At the r2SCAN meta-GGA level, Ca2Ir3Ge in R-3m shows a DOS at E_F with SOC of 0.86 per eV per atom. According to r2SCAN meta-GGA, orthorhombic Mn5Pd6Au in Immm has a DOS at E_F with SOC of 0.18 per eV per atom. According to r2SCAN meta-GGA, Y6PtSe2S3 in C2/m has a DOS at E_F with SOC of 0.39 per eV per atom. At the r2SCAN meta-GGA level, tetragonal Ti5Re4Rh in P4/mmm shows a DOS at E_F with SOC of 0.51 per eV per atom. At the r2SCAN meta-GGA level, tetragonal Pd4Pt5Sn4 in I4/m shows a DOS at E_F with SOC of 0.42 per eV per atom. According to r2SCAN meta-GGA, rhombohedral Rh2PdSn4 in R-3m has a DOS at E_F with SOC of 0.38 per eV per atom. At the r2SCAN meta-GGA level, orthorhombic La3Pt2Au3 in Cmcm shows a DOS at E_F with SOC of 0.49 per eV per atom. At the r2SCAN meta-GGA level, rhombohedral ordered Sc2Mg0.5Zn0.5Ir in R-3m shows a DOS at E_F with SOC of 0.61 per eV per atom and a SOC-corrected cohesive energy of 4.70 eV atom⁻¹. According to r2SCAN meta-GGA, V5Cr4Au in P4/mmm has a DOS at E_F with SOC of 0.82 per eV per atom. At the r2SCAN meta-GGA level, trigonal Ba3Sn8Bi in P3m1 shows a DOS at E_F with SOC of 0.56 per eV per atom. At the r2SCAN meta-GGA level, Sr2Au5Zn5 in Pmmm shows a DOS at E_F with SOC of 0.35 per eV per atom. According to r2SCAN meta-GGA, tetragonal FeIrAl2 in I4/mmm has a DOS at E_F with SOC of 0.27 per eV per atom and a SOC-corrected cohesive energy of 5.15 eV atom⁻¹. According to r2SCAN+rVV10, monoclinic Na2CePaTe4 in P2/m has a DOS at E_F with SOC of 0.40 per eV per atom. According to r2SCAN meta-GGA, Pa in I4/mmm has a DOS at E_F with SOC of 2.13 per eV per atom. According to r2SCAN+rVV10, tetragonal Tl3Cu2Br7 in I4/mmm has a DOS at E_F with SOC of 0.22 per eV per atom. According to r2SCAN meta-GGA, trigonal HfTiCSe in P-3m1 has a DOS at E_F with SOC of 0.17 per eV per atom.